First-principles data

[r2SCAN+D4] AlSb: hole effective mass (harmonic mean over directions) = 0.202 mₑ [observed: hole mass = 0.39 m_e]
[PBE] CdCo3N in #221: magnetic moment = 0.64 μB per atom
[LDA] GeSiBi2Cl2 in #25 (remark: doubtful): DOS within ~0.2 eV of E_F = 0.331 states/eV per atom
[Stillinger-Weber (force field)] ZnHg3S2Se2 in #8: Hill shear modulus = 23.62 GPa, E_VRH = 63.05 GPa, Voigt-Reuss-Hill Poisson ratio ν_VRH = 0.335, polycrystalline longitudinal elastic wave velocity v_l = 3.605 km/s, S-wave velocity of the polycrystalline material = 1.797 km/s, elastic-constant Debye temperature T_D = 204.7 K
[PET-OMAD-S (machine-learned potential)] GaS in #187 (remark: doubtful: it includes the strain energy of another functional's geometry): formation energy from the elements = -0.66 eV per atom [observed: GaS (P63/mmc): formation enthalpy = -50 kcal/mol, or -1.08 eV/atom (298 K)]
[AM05] ZrGeSi2O8 in #156: hole effective mass (harmonic mean over directions) = 1.931 mₑ
[PET-OMat-S (machine-learned potential)] ordered GaTe0.5S0.5 in #166: C11 = 66.83 GPa, C12 = 42.19 GPa, C13 = 43.68 GPa, C33 = 68.87 GPa, C44 = 9.95 GPa
[r2SCAN] Ba2H3NS6 in #189: atomic volume = 21.9 Å3/atom
[PBE] Hf2TiSiO8 in I-4m2, +2.4% shear strain between [110] and [001]: calculated bandgap energy = 3.75 eV
[r2SCAN+D3(BJ)] ordered InP0.2As0.8 in #160 (remark: doubtful: it includes the strain energy of another functional's geometry): formation energy from the elements = -0.36 eV per atom
[r2SCAN] GeSiN2O in P21: electron band mass = 0.42 mₑ
[PBEsol] Fe4N in #221 (remark: doubtful): C11 = 283.3 GPa